BaRuAs in P4/nmm by PBEsol => elastic constant C33 25.82 GPa, elastic constant C44 7.01 GPa, Poisson's ratio (Hill average) 0.231
intermetallic RhPt₂Ga₂ in #164 by PBEsol => elastic constant C33 290.6 GPa, elastic constant C44 60.69 GPa, Poisson's ratio (Hill average) 0.343, longitudinal speed of sound in a polycrystal 4.507 km/s, transverse speed of sound in a polycrystal 2.203 km/s, elastic Debye temperature 297.1 K
In3GaN3Sb in R3m by PBEsol => elastic constant C33 157.9 GPa, elastic constant C44 24.73 GPa, Poisson's ratio (Hill average) 0.346, longitudinal speed of sound in a polycrystal 4.596 km/s, transverse speed of sound in a polycrystal 2.232 km/s, elastic Debye temperature 284.0 K
intermetallic Mg₄RhCu in #123 by PBEsol => elastic constant C33 66.11 GPa, elastic constant C44 61.40 GPa, Drude plasma energy (mean over directions) 5.946 eV, Drude plasma energy (in the basal plane) 6.167 eV, Drude plasma energy (along c) 5.476 eV, resistivity times mean free path, ρλ (mean over directions) 13.00 10⁻¹⁶ Ω m²
vanadium indium gallium carbide V₄InGaC₂ in #187 by PBEsol => elastic constant C33 307.7 GPa, elastic constant C44 132.9 GPa, Poisson's ratio (Hill average) 0.219, longitudinal speed of sound in a polycrystal 7.041 km/s, transverse speed of sound in a polycrystal 4.223 km/s, elastic Debye temperature 602.8 K
Ga₂TeSe in #160 by rev-vdW-DF2 => elastic constant C33 31.05 GPa, elastic constant C44 8.65 GPa, Poisson's ratio (Hill average) 0.254
Pb₅Sb₂OTe in #123 by N12 => elastic constant C33 106.4 GPa, elastic constant C44 9.66 GPa, Poisson's ratio (Hill average) 0.313, longitudinal speed of sound in a polycrystal 2.891 km/s, transverse speed of sound in a polycrystal 1.510 km/s, elastic Debye temperature 162.4 K
copper hafnium arsenide CuHf₂As₃ in #115 by HSE06 => elastic constant C33 207.0 GPa, elastic constant C44 26.02 GPa, Poisson's ratio (Hill average) 0.316, longitudinal speed of sound in a polycrystal 4.411 km/s, transverse speed of sound in a polycrystal 2.287 km/s, elastic Debye temperature 290.4 K
Li₄Ge₄AsP₃ in #160 by HSE06 => elastic constant C33 41.68 GPa, elastic constant C44 13.22 GPa, highest zone-centre vibration of the computed cell 370.9 cm⁻¹, Poisson's ratio (Hill average) 0.238, longitudinal speed of sound in a polycrystal 4.606 km/s, transverse speed of sound in a polycrystal 2.702 km/s
BaPbW2O8 in I-4m2 by PBEsol => elastic constant C33 140.2 GPa, elastic constant C44 7.05 GPa, Poisson's ratio (Hill average) 0.400, longitudinal speed of sound in a polycrystal 3.530 km/s, transverse speed of sound in a polycrystal 1.441 km/s, elastic Debye temperature 185.1 K
intermetallic Ca₂Pd₃Sn₂ in #160 by PBEsol => elastic constant C33 102.5 GPa, elastic constant C44 34.17 GPa, Poisson's ratio (Hill average) 0.332, longitudinal speed of sound in a polycrystal 4.019 km/s, transverse speed of sound in a polycrystal 2.016 km/s, elastic Debye temperature 244.9 K
intermetallic BaMgAl₃ in #119 by optB88-vdW => elastic constant C33 83.16 GPa, elastic constant C44 43.30 GPa, Poisson's ratio (Hill average) 0.197, longitudinal speed of sound in a polycrystal 5.323 km/s, transverse speed of sound in a polycrystal 3.271 km/s, elastic Debye temperature 364.9 K
strontium iridium arsenide SrIrAs in #194 by HSE12s => elastic constant C33 103.7 GPa, elastic constant C44 28.86 GPa, Poisson's ratio (Hill average) 0.328, longitudinal speed of sound in a polycrystal 4.061 km/s, transverse speed of sound in a polycrystal 2.053 km/s, elastic Debye temperature 240.6 K
ZrGa2Ge in P4/mmm by PBEsol => elastic constant C33 128.1 GPa, elastic constant C44 51.05 GPa, Drude plasma energy (mean over directions) 7.048 eV, Drude plasma energy (in the basal plane) 7.420 eV, Drude plasma energy (along c) 6.236 eV, resistivity times mean free path, ρλ (mean over directions) 9.045 10⁻¹⁶ Ω m²
Rb₂MgI₂Cl₂ in #139 by PBEsol => elastic constant C33 38.20 GPa, elastic constant C44 4.31 GPa, highest zone-centre vibration of the computed cell 332.9 cm⁻¹, Poisson's ratio (Hill average) 0.315, longitudinal speed of sound in a polycrystal 2.723 km/s, transverse speed of sound in a polycrystal 1.414 km/s
intermetallic Ta₂RuAl₃ in #166 by PBEsol => elastic constant C33 347.8 GPa, elastic constant C44 117.5 GPa, Drude plasma energy (mean over directions) 4.101 eV, Drude plasma energy (in the basal plane) 4.345 eV, Drude plasma energy (along c) 3.564 eV, resistivity times mean free path, ρλ (mean over directions) 11.67 10⁻¹⁶ Ω m²